First-principles data

Crystal; Symmetry; Case; Method; D(E) averaged from about 0.2 eV below to about 0.2 eV above EF [states/eV per atom]
Hf3SnSe6Te2; Cm; free-standing 2D crystal, 2L; r2SCAN+D3(BJ); 0.136
TaNi4Ga; C2/m; (100) surface, 6.4 Å film; r2SCAN; 0.613
YScGa; -; slab model of the (100) surface, thickness ≈ 8 Å, indices referred to the ordered cell; PBEsol; 1.053
BaBi5; Immm; -; SCAN+rVV10; 0.600